Task: estimate the r²SCAN result for Bi1 In6 Mg1 [C2/m].
Answer: distance to the convex hull 96 meV per atom

Q: What does r²SCAN give for the 197Au Mössbauer spectrum of Au2 La1 Zn4 [P4₂/mnm]?
A: The ΔEQ(Au) is 2.25 mm/s, the Vzz(Au) is 21.0 ×10²¹ V/m² and the EFG asymmetry parameter η at the Au site is 0.26.